Calculations on Pd3Pb (space group Pm-3m) (r2SCAN structure) with LAK + Boltzmann transport with a constant relaxation time (remark: the same calculation in r2SCAN missed its lab check on Hall coefficients for a constant mean free path) yield an ordinary Hall effect (OHE) coefficient at 295 K (weak field, negative for electrons) of 29.0 ×10⁻¹⁰ m³/C.
Calculations on the gas-phase reaction Pd(acac)2 + NH3 → Pd(NH2)(acac) + Hacac (acac: acetylacetonato) with r2SCAN-D4//PBE0-D3(BJ) (remark: not checked against measurements) yield a reaction enthalpy at 298 K of 171.9 kJ/mol.
With r2SCAN+rVV10, we obtain for SiH2 on hydroxylated anatase TiO2(001) with 4.7 terminal OH per nm² (undissociated, 0.78 molecules/nm²) (remark: the gap nearly closes, so it's sensitive to the cell and method; the real surface's reconstruction is left out; a bond of the surface opens) a shortest Si_ads–O_surf bond distance of 1.62 Å and a largest change in Si-H bond length on adsorption of -0.039 Å.
With rev-vdW-DF2, we obtain for I atom transfer from adsorbed SiHI to the Si-terminated (112) surface of tetragonal WSi2, leaving SiH* (remark: this method missed its lab check; no saddle was found on the path) a barrier along the proposed path, relative to the adsorbed reactant of 0.09 eV.
Calculations on the reaction O-H* + AlEt3 → O-AlEt2* + C2H6 (AlEt3 = triethylaluminium) on non-crystalline SiO2 with 4.1 surface OH groups per square nanometer (in-plane cell area 1.45 nm², pressure of the gas 10 Pa) with transition-state theory on ωB97M-V//r2SCAN+rVV10 (remark: r2SCAN+rVV10 missed its lab check on sticking probabilities; one patch of a glass that a learned potential made; the slab has a lower form) yield an Arrhenius E_a of the reaction from the adsorbed state at 250 °C of 0.24 eV, a lg(k/s⁻¹) for the reaction starting from the adsorbed state, 250 °C of 11.1, a log10 k_r (reverse reaction, k_r in s⁻¹) at 250 °C of -7.2 and a log10 of the reaction probability per impingement at T = 250 °C of 0.0.
Calculations on the dissociation of gas-phase CF3CF2CH3⁺ into CH3CFCF3⁺ and F (parent molecule: 1,1,1,2,2-pentafluoropropane) with ωB97M-V//ωB97X-D3(BJ) (remark: not checked against measurements) yield an E_diss at 0 K of 2.13 eV.
Calculations on splitting of chemisorbed SiF2 into adsorbed SiF and a fluorine adatom on Si-terminated Mo3Si(110) with RPBE//rev-vdW-DF2 (remark: not checked against measurements) yield a ΔE_rxn (species adsorbed separately) of 0.13 eV.
Calculations on MeOH adsorbed on amorphous HfO2 with 6.7 F per nm² (coverage 0.84 per nm², intact) with RPBE-D3//r2SCAN+rVV10 (remark: not checked against measurements; one small patch, and a learned potential made the glass; the surface is metastable, as it has a lower form; a bond of the surface opens) yield a ΔE_ads (negative means binding) of -1.21 eV.
With ωB97X-D3(BJ), we obtain for the gas-phase formation of WO(C2H5)Cl3 and Zn(C2H5)Cl from WOCl4 and Zn(C2H5)2 via ligand exchange a r(W–C) for the bond formed in the first product of 2.14 Å, a Mayer's bond order for the new tungsten-carbon bond in the first-listed product of 0.97, a Hirshfeld partial charge on the W atom of the first product of 0.69 e, a newly formed Zn–Cl bond distance in product 2 of 2.11 Å, a Mayer bond order of the second product's new zinc–chlorine bond of 1.02 and a Hirshfeld charge on Zn in the second product of 0.50 e.
With r²SCAN, we obtain for a single interstitial Ru atom in a-GeSe2 (q = 0, average of the lowest-energy sites of the cells) (remark: this method missed its lab check; a learned potential made the glass; the guest binds to a flaw of the glass in some cells) a nearest-neighbor distance of Ru of 2.42 Å.
Calculations on the reaction Si-OH + HF → Si-F + H2O of one molecule with one Si-OH bond in amorphous SiO2 with one OH group to six Si (modelled as Si36O75H6) (at one 1.61 Å bond picked as typical, with the attacked Si bonded to 4 O, and the leaving O to 1 H and 1 Si at an angle of 119° to the bond, with the molecule beside it, before it reacts) with r2SCAN+rVV10 (remark: the glass is a bond-switching model) yield a Si···O separation of the attacked centre and the leaving atom of 1.64 Å, a distance between the attacked Si and the F of the molecule of 3.25 Å, a r(F_mol···H_transferred) of 0.95 Å and a leaving O–transferred H separation of 1.79 Å.
Calculations on the reaction O-H* + AlMe2(OiPr) → O-AlMe2* + iPrOH (AlMe2(OiPr) = isopropoxodimethylaluminium) on Cu2O(100) with 5.6 bridging OH/nm² (model of native copper oxide) (A = 1.43 nm² per cell) with optB88-vdW//r2SCAN+rVV10 (remark: not checked against measurements) yield a reaction energy with the products still adsorbed, referenced to the separated reactants of -2.01 eV, a reaction energy between isolated reactants and isolated products of -0.68 eV and an energy cost of desorbing the volatile by-product of 1.33 eV.